Crystal & Symmetry & System & Method & Remark & Result \\
\hline
wurtzite-type Zn0.67Mg0.33O containing 2.08 at.% substitutional sulfur on an anion basis & - & zero stress, one Zn32Mg16O47S special quasirandom structure (SQS), single-domain & GGA-PBEsol & not checked against measurements & e33 piezoelectric coefficient 1.39 C/m²; e31 piezoelectric coefficient -0.62 C/m²; e15 piezoelectric coefficient -0.46 C/m²; e31,f -1.37 C/m² \\
the gas-phase protolysis WOF4 + N2H4 → WO(NH2NH)F3 + HF & - & - & PW6B95-D3(BJ)//ωB97X-D3(BJ) & the same calculation in ωB97M-V missed its lab check on transition metals' reaction enthalpies & molar reaction enthalpy ΔrH at T = 298 K 10.7 kJ/mol \\
low-density a-InGaZnO4 model with ρ = 4.75 g·cm⁻³ & - & In atom (neighbours O at 2.06, 2.08, 2.10 and 2.23 Å; nearest metal Zn at 3.00 Å; 2.46 Å from the defect) at an O vacancy holding two H (charge +1; as H2; the missing O was bonded to 2 In, 1 Ga and 1 Zn; nearest metals Zn at 2.2 Å, Ga at 2.3 Å, In at 2.6 Å, In at 2.6 Å and Ga at 3.2 Å) & LAK on r2SCAN geometries & not checked against measurements; a learned potential made the glass; the isotropic part lacks core polarization; this form is never the stable one in HSE06 & isotropic ¹¹⁵In HFCC 90.0 MHz; ¹¹⁵In hyperfine coupling tensor principal component (smallest in magnitude) 83.0 MHz; ¹¹⁵In hyperfine coupling tensor principal component (intermediate in magnitude) 84.0 MHz; principal hyperfine parameter Aii of ¹¹⁵In (largest in magnitude) 103 MHz \\
gas-phase reaction MoFCl5 → MoCl5 + F & - & - & ωB97M-V//PBE0-D3(BJ) in PySCF & - & bond dissociation enthalpy (BDE) at 298 K 246.9 kJ/mol \\
subsurface interstitial O under the Al-terminated γ-TiAl(110) surface & - & indices of the four-atom cell, the most weakly bound atom of an adsorbed layer of 4.4 O atoms/nm² (3 per cell), with the others left on the surface, most stable site 2.15 to 5 Å deep & r2SCAN+rVV10 on rescaled rev-vdW-DF2 geometries & the same calculation in rev-vdW-DF2 missed its lab check on pure metals; the slab may have a lower magnetic state & energy relative to adsorbed O 0.72 eV \\
gaseous SiCl3(NMe2) & - & name: trichloro(dimethylamino)silane & binary-encounter-Bethe (BEB) theory on Hartree-Fock orbitals with an ωB97M-V threshold & not checked against measurements & 10 eV total electron ionisation (EI) cross-section 0.111 Å²; 12 eV total electron ionisation (EI) cross-section 0.398 Å²; 15 eV total electron ionisation (EI) cross-section 1.78 Å²; 20 eV total electron ionisation (EI) cross-section 5.99 Å²; 30 eV total electron ionisation (EI) cross-section 12.2 Å²; 50 eV total electron ionisation (EI) cross-section 17.5 Å² \\
interstitial H in amorphous In-Ga-Zn oxide (In:Ga:Zn = 5:1:3) & - & 168-atom sample no. 5 & HISS & a learned potential made the glass; the activation energy is too high, to judge by measurements & Em (long-range, from the deepest site), q = +1 1.65 eV \\
the reaction CH2CCH* → CHCCH* + H* on Co/Si-terminated CoSi2(110) & - & - & r2SCAN+rVV10//rev-vdW-DF2 & the same calculation in rev-vdW-DF2 missed its lab check & activation energy (Ea) relative to the adsorbed reactant state 1.04 eV \\
Cl⁻-induced Zr–O bond scission in the ZrO2 model cluster Zr(OH)3-OZr(OH)3 in water & - & 1 M etchant, 3 more waters treated explicitly, bond from the metal to the incoming group forms first & ωB97M-V/C-PCM//B3LYP-D4 & this method missed its lab check; the change with temperature is unreliable; the metal has fewer neighbors than in many solids, so may react far more easily than its film; the metal may hold too few waters; ωB97M-V's barriers on metals are below measured ones; forms with a further bridge, which can be much lower, were left out & log10 of the reaction rate per bond in 1/s from the Eyring equation at 80 °C with 1 M etchant 3.7 \\
Pt5AgSi & P4/mmm & geometry optimized at the r²SCAN level & HSE & - & Fermi velocity averaged over the Fermi surface 7.60 ×10⁵ m/s \\
amorphous Ga2O3 & - & O atom (neighbours Ga at 1.82 Å (which has 4 O), Ga at 1.89 Å (4 O), Ga at 2.11 Å (5 O); 2.31 Å from the defect) at an O vacancy (charge +2; the missing O was bonded to 4 Ga; nearest metals Ga at 2.1 Å, Ga at 2.2 Å, Ga at 2.3 Å, Ga at 2.4 Å and Ga at 3.3 Å) & r²SCAN & such values missed their lab check; a learned potential made the glass & C_Q(¹⁷O) 6.36 MHz; EFG asymmetry parameter η 0.23 \\
amorphous Al2O3 with 7.2 OH per nm² & - & reaction O-H* + Ta(NMe2)5 → O-Ta(NMe2)4* + HNMe2 (Ta(NMe2)5 = pentakis(dimethylamido)tantalum), 1.11 nm² cell & HSE06-D3(BJ)//r2SCAN+rVV10 & not checked against measurements; one patch of a glass that a learned potential made; other bonds change too; the slab has a lower form & adsorbed-product state energy with respect to the isolated reactants -2.40 eV; reaction energy from the separated reactants to the separated products -1.57 eV; desorption energy E_des of the gas-phase product 0.83 eV \\
gas-phase reaction Hf(OMe)4 → HfH(OMe)3 + HCHO & - & - & transition-state theory on r2SCAN-D4//PBE0-D3(BJ) & not checked against measurements; the saddle lies below the separated products & common logarithm of the unimolecular rate coefficient in the high-pressure limit (s⁻¹), 200 °C -11.8; common logarithm of the unimolecular rate coefficient in the high-pressure limit (s⁻¹), 300 °C -7.2; common logarithm of the unimolecular rate coefficient in the high-pressure limit (s⁻¹), 400 °C -3.9 \\
amorphous Ta2O5 with 4.7 OH/nm² & - & reaction Hf(NMe2)4 → Hf(NMe2)3* + NMe2* (Hf(NMe2)4 = tetrakis(dimethylamido)hafnium), surface cell area 1.27 nm² & r2SCAN+rVV10 & crowded by its periodic images; one patch of a glass that a learned potential made; the slab has a lower form & Hf–O separation at the saddle point for the bond that forms 2.11 angstrom; N–Ta separation at the saddle point for the bond that forms 2.03 angstrom; Hf–N separation at the saddle point for the bond that breaks 3.09 angstrom; lower bound on ν_imag of the transition state 49 cm⁻¹ \\
the gas-phase reaction HfI4 + Si(CH3)(OSiH3)3 → Hf(CH3)I3 + SiI(OSiH3)3 & - & second reactant: a molecular model of a methyl; surface modeled: a low-k organosilicate & ωB97M-V//ωB97X-D3(BJ) & another of the model's groups binds in the highest saddle, which may lie too low & Eckart tunnelling factor κ at 100 °C for the highest TS 1; Eckart tunnelling factor κ at 200 °C for the highest TS 1; Eckart tunnelling factor κ at 300 °C for the highest TS 1; Eckart tunnelling factor κ at 400 °C for the highest TS 1 \\
gas-phase reaction Ir(allyl)(CO)3 → Ir(allyl)(CO)2 + CO & - & - & PBE0-D3(BJ) & - & d(Ir-C) to the leaving ligand in the reactant 1.936 angstrom; total bond order to the leaving ligand (Wiberg-Mayer analysis) 0.74; relaxed force constant of the breaking bond 267 N/m; q_Bader(leaving ligand) in the reactant -0.14 e; electronic dissociation energy to unrelaxed fragments 167 kJ/mol \\
platinum (Pt) & Fm-3m & freestanding NW (wire axis ∥ [110], D = 1.72 nm), 43 atoms per unit cell & RPBE on rescaled PBEsol geometries & not checked against measurements & formation energy per atom relative to the parent bulk crystal at 0 K 0.326 eV per atom; surface excess energy based on nominal area at 0 K 1.44 J m-2 \\
CH3C(C)C on the (111) surface of iridium & - & - & RPBE//rev-vdW-DF2 & the same calculation in rev-vdW-DF2 missed its lab check & formation energy relative to CH4(g) and H2(g) 5.39 eV \\
the reaction Rh(acac)2* → Rh(acac)* + acac* on Rh(211) & - & acac: acetylacetonate & r2SCAN+rVV10//rev-vdW-DF2 & the same calculation in rev-vdW-DF2 missed its lab check; the slab's lower magnetic state isn't used & activation energy (Ea) relative to the adsorbed reactant state 0.44 eV \\
gaseous TaI5 & - & name: tantalum pentaiodide & CCSD(T)//ωB97X-D3(BJ) & not checked against measurements; probably a little low, as the bonds to iodine come out too short & EA_v 2.75 eV; VDE of the anion 2.94 eV \\
wurtzite Al0.67Sc0.33N with P on 2.08% of the anion sites & - & stress-free, one quasi-random Al32Sc16PN47 cell, single domain & r2SCAN+rVV10 & not checked against measurements & e33 piezoelectric coefficient 2.45 C/m²; e31 piezoelectric coefficient -0.71 C/m²; e15 piezoelectric coefficient -0.24 C/m²; e31,f -2.18 C/m² \\
free-standing InSe monolayer with P at the In site & - & - & r2SCAN+rVV10+SOC & such values missed their lab check & ε(0/-) − Ev 2.20 eV; Ec − ε(0/-) -0.15 eV; absolute (0/-1) transition level (vacuum level = 0) -4.04 eV; ε(-/2-) − Ev 2.42 eV; Ec − ε(-/2-) -0.37 eV; absolute (-1/-2) transition level (vacuum level = 0) -3.82 eV \\
zinc monoxide (ZnO) & - & O(i), charge +1, spin 1/2, about C1 symmetry, nucleus: Zn with 4 O at 1.91 to 2.07 Å, 2.07 Å from the atom with the most spin, mean of 2 alike & PBEsol on HSE06 geometries & - & zinc-67 nuclear quadrupole coupling constant (NQCC) 37.0 MHz; local spin population from Voronoi analysis 0.011 electrons \\
bare W(110) surface & - & reaction SiH3(NiPr2) → SiH2(NiPr2)* + H* (SiH3(NiPr2) = (diisopropylamino)silane) at a full inhibitor layer of (dimethylamino)trimethylsilane (bound by SiMe3(NMe2) → SiC5H14N* + ½ H2; 2.0 per nm²), less one molecule per cell,, A = 1.48 nm², P = 10 Pa & transition-state theory on r2SCAN+rVV10 & not checked against measurements; assumes that the H is carried off; with estimated vibrations & lg(r_net / s⁻¹) per site, competing pathways excluded, T = 150 °C 4.3; lg(r_net / s⁻¹) per site, competing pathways excluded, T = 250 °C 4.3; lg(r_net / s⁻¹) per site, competing pathways excluded, T = 350 °C 4.3 \\